DFT results

[rev-vdW-DF2] Cu_n cluster (n = 2) on Si(100)-(2×1) precovered with one OH + H pair per dimer, all OH on a single side of the dimer row, lowest-energy isomer identified, without surface reaction (remark: the same calculation in r2SCAN+rVV10 missed its lab check; an atom lies within the surface): formation energy per atom with respect to bulk metal = 1.38 eV, average binding energy per atom of the supported cluster, free-atom reference (positive = bound) = 2.22 eV
[r2SCAN+rVV10] a 4-atom Co cluster on TiN(111), with a full layer of O in the places of the next N, lowest form found, unreacted with the surface (remark: this method missed its lab check; an idealized termination; the reference is hcp Co, though this method puts fcc lower): formation energy per atom with respect to bulk metal = 1.89 eV
[DFT-PBEsol] a 5-atom Rh cluster on α-cristobalite SiO2(101) with 4.9 Si-CH3 per nm², lowest form found, unreacted with the surface (remark: the same calculation in r2SCAN+rVV10 missed its lab check; rests on an intact structure that is metastable against reacting with the surface): formation energy per atom with respect to bulk metal = 2.92 eV, average binding energy per atom of the supported cluster, free-atom reference (positive = bound) = 3.75 eV, fragmentation energy, N → 3 + 2 atoms, both fragments adsorbed = 4.07 eV